Simulation summary

Crystal  System  Method  Remark  Result
clean W(110) surface  reaction SiH3(NiPr2) → SiH2(NiPr2)* + H* (SiH3(NiPr2) = (diisopropylamino)silane), 10 Pa gas pressure, 1.13 nm² cell  transition-state theory on optB88-vdW//r2SCAN+rVV10  r2SCAN+rVV10 missed its lab check on sticking probabilities; an upper limit; no saddle was found; other bonds change too  log10 of the net rate per site in s⁻¹, ignoring competing reactions (150 °C) 4.3; log10 of the net rate per site in s⁻¹, ignoring competing reactions (250 °C) 4.3; log10 of the net rate per site in s⁻¹, ignoring competing reactions (350 °C) 4.3; log10 of the net rate per site in s⁻¹, ignoring competing reactions (450 °C) 4.2
amorphous Al2O3 with 7.2×10¹⁴ OH/cm²  reaction C4H10O3P* + H2 → BuPO3H2 + H* at a full inhibitor layer of butylphosphonic acid (bound by BuPO3H2 + OH* → PC4H10O3* + H2O; 5.4 per nm²), 10 Pa gas pressure, 1.11 nm² cell  transition-state theory on r2SCAN+rVV10  this method missed its lab check on layers' densities and losses; a higher saddle may lie on the way; one patch of a glass that a learned potential made; other bonds change too; the loss may only thin the layer; the reference surface relaxed to a lower form; the slab has a lower form  log10 of the net rate per site in s⁻¹, ignoring competing reactions (150 °C) -21.3; log10 of the net rate per site in s⁻¹, ignoring competing reactions (250 °C) -15.5; log10 of the net rate per site in s⁻¹, ignoring competing reactions (350 °C) -12.4; log10 of the net rate per site in s⁻¹, ignoring competing reactions (450 °C) -10.3
bare Ru(0001)  reaction Ru(acac)2(CO)2 → Ru(acac)2(CO)* + CO* (Ru(acac)2(CO)2 = bis(acetylacetonato)dicarbonylruthenium) at a full inhibitor layer of aniline (bound by aniline → C6H6N* + ½ H2; 1.9 per nm²), 1.57 nm² cell, gas at 10 Pa  transition-state theory on rev-vdW-DF2//r2SCAN+rVV10  not checked against measurements; the product can fall back, so it assumes a further step that takes 1 s; with estimated vibrations  log10 of the net rate per site in s⁻¹, ignoring competing reactions (150 °C) 1.0; log10 of the net rate per site in s⁻¹, ignoring competing reactions (250 °C) 1.0; log10 of the net rate per site in s⁻¹, ignoring competing reactions (350 °C) 0.8
amorphous HfO2 with 6.7×10¹⁴ OH/cm²  reaction [C5H7O2]* + Hf(OtBu)4 → OtBu* + [C5H7O2]Hf(OtBu)3* (Hf(OtBu)4 = tetrakis(tert-butoxo)hafnium) at a full inhibitor layer of acetylacetone (enol) (bound by Hacac + OH* → C5H7O2* + H2O; 3.3 per nm²), less one molecule per cell,, 10 Pa gas pressure, 1.19 nm² cell  transition-state theory on rev-vdW-DF2//r2SCAN+rVV10  not checked against measurements; an unconfirmed saddle; crowded by its periodic images; one patch of a glass that a learned potential made; the product can fall back, so it assumes a further step that takes 1 s; with estimated vibrations  log10 of the net rate per site in s⁻¹, ignoring competing reactions (150 °C) -24.6; log10 of the net rate per site in s⁻¹, ignoring competing reactions (250 °C) -23.9; log10 of the net rate per site in s⁻¹, ignoring competing reactions (350 °C) -23.5
bare TiN(100) slab  reaction Ru(EtCp)(dmpd) → Ru(dmpd)* + EtCp* (Ru(EtCp)(dmpd) = (2,4-dimethylpentadienyl)(ethylcyclopentadienyl)ruthenium) at a full inhibitor layer of butanal (bound by butanal → C4H7O* + ½ H2; 5.6 per nm²), 10 Pa gas pressure, 1.78 nm² cell  transition-state theory on optB88-vdW//r2SCAN+rVV10  not checked against measurements; a surface atom is drawn up, over an unknown barrier; from a constrained structure, not a true saddle; the final products' energy is unknown; with estimated vibrations  log10 of the net rate per site in s⁻¹, ignoring competing reactions (150 °C) -72.6; log10 of the net rate per site in s⁻¹, ignoring competing reactions (250 °C) -59.0; log10 of the net rate per site in s⁻¹, ignoring competing reactions (350 °C) -49.7
amorphous Si3N4 film surface with NH2 and NH site densities of 4.3 and 4.3 nm⁻², respectively  reaction N-H* + Hf(NMe2)4 → N-Hf(NMe2)3* + HNMe2 (Hf(NMe2)4 = tetrakis(dimethylamido)hafnium) at a full inhibitor layer of pivalic acid (bound by tBuCOOH + NH2* → C5H9O2* + NH3; 3.4 per nm²), less one molecule per cell,, 10 Pa gas pressure, 1.16 nm² cell  transition-state theory on rev-vdW-DF2//r2SCAN+rVV10  not checked against measurements; its edge-sharing tetrahedra may be unusually reactive; one patch of a glass that a learned potential made; the slab has a lower form; with estimated vibrations  log10 of the net rate per site in s⁻¹, ignoring competing reactions (150 °C) -31.3; log10 of the net rate per site in s⁻¹, ignoring competing reactions (250 °C) -26.6; log10 of the net rate per site in s⁻¹, ignoring competing reactions (350 °C) -23.4
clean Mo(110) surface  reaction Hf(NMe2)4 → C8H23HfN4* + H* (by C-H scission; Hf(NMe2)4 = tetrakis(dimethylamido)hafnium) at a full inhibitor layer of acetylacetone (enol) (bound by Hacac → C5H7O2* + ½ H2; 3.3 per nm²), less one molecule per cell,, 10 Pa gas pressure, 1.54 nm² cell  transition-state theory on r2SCAN+rVV10  not checked against measurements; assumes that the H is carried off; from a constrained structure, not a true saddle; with estimated vibrations  log10 of the net rate per site in s⁻¹, ignoring competing reactions (150 °C) -4.7; log10 of the net rate per site in s⁻¹, ignoring competing reactions (250 °C) -5.0; log10 of the net rate per site in s⁻¹, ignoring competing reactions (350 °C) -5.2
OH-terminated α-cristobalite SiO2(101) (single silanols, 4.9 OH/nm²)  reaction O-H* + MoO2Cl2 → O-MoO2Cl* + HCl at a full inhibitor layer of (dimethylamino)trimethylsilane (bound by SiMe3(NMe2) + H* → SiC3H9* + C2H7N; 2.5 per nm²), less one molecule per cell,, 10 Pa gas pressure, 1.63 nm² cell  transition-state theory on optB88-vdW//r2SCAN+rVV10  not checked against measurements; with estimated vibrations  log10 of the net rate per site in s⁻¹, ignoring competing reactions (250 °C) -0.8; log10 of the net rate per site in s⁻¹, ignoring competing reactions (400 °C) -0.9; log10 of the net rate per site in s⁻¹, ignoring competing reactions (550 °C) -0.9
amorphous TiO2 with 4.1×10¹⁴ OH/cm²  reaction O-H* + Ru(tmm)(CO)3 → O-Ru(CO)3(tmm·H)* (Ru(tmm)(CO)3 = tricarbonyl(trimethylenemethane)ruthenium) at a full inhibitor layer of ethanol (bound by EtOH + OH* → C2H5O* + H2O; 4.1 per nm²), less one molecule per cell,, 10 Pa gas pressure, 1.46 nm² cell  transition-state theory on ωB97M-V//r2SCAN+rVV10  not checked against measurements; one patch of a glass that a learned potential made; the product can fall back, so it assumes a further step that takes 1 s; with estimated vibrations  log10 of the net rate per site in s⁻¹, ignoring competing reactions (150 °C) -13.1; log10 of the net rate per site in s⁻¹, ignoring competing reactions (250 °C) -10.8; log10 of the net rate per site in s⁻¹, ignoring competing reactions (350 °C) -10.4
bare Cu(111)  reaction Hf(MeCp)2Me(OMe) → C14H19HfO* + H* (by C-H scission; Hf(MeCp)2Me(OMe) = methoxo(methyl)bis(methylcyclopentadienyl)hafnium), 1.48 nm² cell, gas at 10 Pa  transition-state theory on r2SCAN+rVV10  this method missed its lab check on sticking probabilities; assumes that the H is carried off  log10 of the net rate per site in s⁻¹, ignoring competing reactions (150 °C) -1.6; log10 of the net rate per site in s⁻¹, ignoring competing reactions (250 °C) -1.9; log10 of the net rate per site in s⁻¹, ignoring competing reactions (350 °C) -2.1; log10 of the net rate per site in s⁻¹, ignoring competing reactions (450 °C) -2.2
native oxide of tungsten, modeled as amorphous WO3 with 4.1 OH per nm²  reaction butanal → butanal* (bound by its C and its O), 10 Pa gas pressure, 1.46 nm² cell  transition-state theory on ωB97M-V//r2SCAN+rVV10  r2SCAN+rVV10 missed its lab check on sticking probabilities; a higher saddle may lie on the way; an unconfirmed saddle; from a constrained structure, not a true saddle; one patch of a glass that a learned potential made; the product can fall back, so it assumes a further step that takes 1 s; with estimated vibrations  log10 of the net rate per site in s⁻¹, ignoring competing reactions (150 °C) -10.2; log10 of the net rate per site in s⁻¹, ignoring competing reactions (250 °C) -11.0; log10 of the net rate per site in s⁻¹, ignoring competing reactions (350 °C) -11.6; log10 of the net rate per site in s⁻¹, ignoring competing reactions (450 °C) -12.0
AlN(0001), with NH2 on three in four of the top Al atoms and NH3 on the rest  reaction N-H* + MoCp2H2 → N-MoH2(C5H5)* + CpH (MoCp2H2 = bis(cyclopentadienyl)dihydridomolybdenum), 1.00 nm² cell, gas at 10 Pa  transition-state theory on rev-vdW-DF2//r2SCAN+rVV10  this method missed its lab check on sticking probabilities; other bonds change too; the polar slab has an unscreened field  log10 of the net rate per site in s⁻¹, ignoring competing reactions (150 °C) -30.5; log10 of the net rate per site in s⁻¹, ignoring competing reactions (250 °C) -24.7; log10 of the net rate per site in s⁻¹, ignoring competing reactions (350 °C) -20.8; log10 of the net rate per site in s⁻¹, ignoring competing reactions (450 °C) -18.0
native copper oxide modeled as Cu2O(100) with 5.6 bridging OH nm⁻²  reaction O-H* + WCl5 → O-WCl4* + HCl, 10 Pa gas pressure, 1.43 nm² cell  transition-state theory on rev-vdW-DF2//r2SCAN+rVV10  this method missed its lab check on sticking probabilities; a lower, reacted state exists; an electron probably moves on adsorption; includes a rearrangement of the surface; with estimated vibrations  log10 of the net rate per site in s⁻¹, ignoring competing reactions (150 °C) 4.1; log10 of the net rate per site in s⁻¹, ignoring competing reactions (250 °C) 4.1; log10 of the net rate per site in s⁻¹, ignoring competing reactions (350 °C) 4.0; log10 of the net rate per site in s⁻¹, ignoring competing reactions (450 °C) 4.0
hydroxylated (-111) surface of monoclinic ZrO2, with 4.5 bridging OH groups per nm²  reaction [C4H10O3P]H* + Ru(EtCp)2 → [C4H10O3P]Ru(EtCp)* + EtCpH (Ru(EtCp)2 = bis(ethylcyclopentadienyl)ruthenium) at a full inhibitor layer of butylphosphonic acid (bound by BuPO3H2 + OH* → PC4H10O3* + H2O; 4.5 per nm²), less one molecule per cell,, 10 Pa gas pressure, 1.33 nm² cell  transition-state theory on HSE06-D3(BJ)//r2SCAN+rVV10  not checked against measurements; from a constrained structure, not a true saddle; the reference layer relaxed to a lower form; with estimated vibrations  log10 of the net rate per site in s⁻¹, ignoring competing reactions (150 °C) -28.6; log10 of the net rate per site in s⁻¹, ignoring competing reactions (250 °C) -23.5; log10 of the net rate per site in s⁻¹, ignoring competing reactions (350 °C) -20.0